[r2SCAN meta-GGA] single interstitial Au atom in a-Ni60Nb40, relaxed from the largest voids, mean over sites (remark: not checked against measurements; a learned potential made the glass): solution energy with bulk gold as the reference state = 0.86 eV, transition-state solution energy for the easiest hop, relative to bulk gold = 2.02 eV
[DD-PBE0 on r2SCAN geometries] an extra Sn atom in amorphous SiOCN with 11% H, charge 0, mean over cells' lowest sites (remark: not checked against measurements; the glass is a bond-switching model): dissolution energy with respect to a free Sn atom = -1.62 eV
[r2SCAN+rVV10 on rescaled r2SCAN geometries] PtAl2 in Fm-3m, #225, I_i center, most stable site, I takes a site of Pt and pushes that atom out, I next to 8 Al and 1 Pt, host Pt displaced off the lattice sites, I taken from I2 gas (remark: not checked against measurements; the lowest interstitial has a host atom off its site, which may take a high barrier to reach; in the undisturbed crystal it would dissolve less, bind to vacancies much more strongly and perhaps move faster): solution energy E_sol excluding zero-point energy = 2.04 eV, E_sol incl. r2SCAN ZPE = 2.05 eV
[r2SCAN on r2SCAN+rVV10 geometries] Ta3N5 glass, one N2 molecule, at one cell's lowest site, centred 2.54 Å from the nearest atom of the undisturbed glass, closest contact N to Ta 2.33 Å (remark: not checked against measurements; a learned potential made the glass; bonds of the glass change; for the intact gas, which may also react with the glass): insertion energy (from the gas phase, negative when bound) = 1.33 eV
[HSE06 on r2SCAN geometries] atomic Ni incorporated interstitially in a-C:H ([H] = 36 at.%), charge +2, Fermi level at mid-gap, mean over cells' lowest sites (remark: not checked against measurements; the glass is a bond-switching model; charge or spin leaves the guest in some cells; an electronic state is unsure): dissolution energy with respect to a free Ni atom = 1.39 eV
[r2SCAN+rVV10 on r2SCAN geometries] an extra Pd atom in amorphous InGaZnO4, charge +2, Fermi level at mid-gap, mean over cells' lowest sites (remark: not checked against measurements; a learned potential made the glass): solution energy with bulk palladium as the reference state = -0.20 eV, dissolution energy with respect to a free Pd atom = -4.64 eV
[r2SCAN meta-GGA] W in Pm-3n, #223, S_i center, most stable site, S next to 5 W, S taken from S2 gas (remark: not checked against measurements): solution energy E_sol excluding zero-point energy = 3.40 eV, heat of solution with zero-point correction = 3.46 eV
[RPBE on r2SCAN geometries] single interstitial Ge atom in a-Ta40W35Si25, relaxed from the largest voids, mean over sites (remark: not checked against measurements; a learned potential made the glass; an estimate, as the glass settled further at some sites; the glass settled further at some sites): solution energy with bulk germanium as the reference state = 0.83 eV
[RPBE on r2SCAN geometries] Nb2N in P-31m, Rh on N's site, the lowest of the inequivalent sites (remark: not checked against measurements): dissolution energy of Rh with bulk Rh and N2 as reference states = 5.73 eV
[r2SCAN meta-GGA] an extra Sr atom in hydrogenated amorphous silicon, with 10% H, charge +2, Fermi level at mid-gap, mean over cells' lowest sites (remark: not checked against measurements; a learned potential made the glass; the glass settled further in some cells): solution energy with bulk strontium as the reference state = -1.69 eV, dissolution energy with respect to a free Sr atom = -3.52 eV
[r2SCAN+rVV10 on rescaled r2SCAN geometries] ZrC in Fm-3m, #225, F_i center, most stable site, F taken from HF with release of H2 (remark: not checked against measurements): solution energy E_sol excluding zero-point energy = 1.89 eV, E_sol incl. r2SCAN ZPE = 1.83 eV
[HSE06 on r2SCAN geometries] extra Ag atom in amorphous sp²-bonded BN, charge +1, Fermi level at mid-gap, mean over cells' lowest sites (remark: not checked against measurements; the glass is a bond-switching model; the glass settled further in some cells): dissolution energy with respect to a free Ag atom = -1.51 eV
[r2SCAN+rVV10 on r2SCAN geometries] single interstitial Ir atom in a-Si2N2O, charge +3, Fermi level at mid-gap, mean over cells' lowest sites (remark: not checked against measurements; a learned potential made the glass; the guest binds to a flaw of the glass in some cells): solution energy with bulk iridium as the reference state = 8.66 eV, dissolution energy with respect to a free Ir atom = 1.08 eV
[PBEsol on r2SCAN geometries] MoC in P-6m2, #187, Pt_Mo center, rich limits set by the pure elements or spontaneous vacancies, ignoring other compounds (remark: not checked against measurements): solution energy of Pt under Mo-rich conditions, relative to bulk Pt = 2.73 eV, solution energy of Pt under C-rich conditions, relative to bulk Pt = 2.28 eV
[HSE06 on r2SCAN geometries] an extra Ti atom in amorphous Al3O3N, charge +3, Fermi level at mid-gap, mean over cells' lowest sites (remark: not checked against measurements; a learned potential made the glass; the glass settled further in some cells): dissolution energy with respect to a free Ti atom = -5.16 eV
[RPBE on rescaled r2SCAN geometries] RhAl in Pm-3m, #221, P at a vacancy trap on the Rh sublattice, P next to 8 Al and 6 Rh, including the vacancy's formation, P taken from P2 gas, removed Rh referred to the pure element (remark: not checked against measurements): solution energy E_sol excluding zero-point energy = 2.68 eV, E_sol incl. r2SCAN ZPE = 2.70 eV
[r2SCAN meta-GGA] TaN in P-62m, interstitial Rh (remark: not checked against measurements; may not be converged with the cell's size; it pushes an atom of N off its site): E_sol(Rh) vs. bulk Rh = 7.17 eV
[optB86b-vdW on r2SCAN geometries] ZrN in Fm-3m, #225, Fe_Zr center, rich limits set by the pure elements or spontaneous vacancies, ignoring other compounds (remark: not checked against measurements): solution energy of Fe under Zr-rich conditions, relative to bulk Fe = 3.55 eV, solution energy of Fe under N-rich conditions, relative to bulk Fe = 0.73 eV
[r2SCAN+rVV10 on rescaled r2SCAN geometries] Mo3Si in Pm-3n, #223, Cl_i center, most stable site, Cl taken from Cl2 gas (remark: not checked against measurements): solution energy E_sol excluding zero-point energy = 7.51 eV, E_sol incl. r2SCAN ZPE = 7.57 eV
[r2SCAN on r2SCAN+rVV10 geometries] Hf2Si2O5N2 glass, one triplet O2 molecule, at one cell's lowest site, centred 2.35 Å from the nearest atom of the undisturbed glass, closest contact O to Hf 2.07 Å (remark: not checked against measurements; a learned potential made the glass; the search can miss sites where the gas takes an electron or reacts; the gas is partly an ion, which semilocal DFT favours; some of the gas's spin passes to the glass): insertion energy (from the gas phase, negative when bound) = 0.33 eV
[optB86b-vdW on r2SCAN geometries] Mo2N in I41/amd, Cr on Mo's site (remark: not checked against measurements; the host's order may not be its lowest; the perfect host can distort, which makes this less sure; may not be converged with the cell's size): Cr impurity formation energy, referenced to bulk Cr and bulk Mo = -0.12 eV
[RPBE on r2SCAN geometries] HfB2 in P6/mmm, #191, Ta_Hf center (remark: not checked against measurements; may not be converged with the cell's size): Ta impurity formation energy, referenced to bulk Ta and bulk Hf = 0.89 eV
[r2SCAN meta-GGA] WSi2 in I4/mmm, #139, K_W center (remark: not checked against measurements; may not be converged with the cell's size): K impurity formation energy, referenced to bulk K and bulk W = 8.39 eV
[PBEsol on r2SCAN geometries] Ni2Si in Pnma, #62, Rh_Si center (remark: not checked against measurements): Rh impurity formation energy, referenced to bulk Rh and bulk Si = 2.50 eV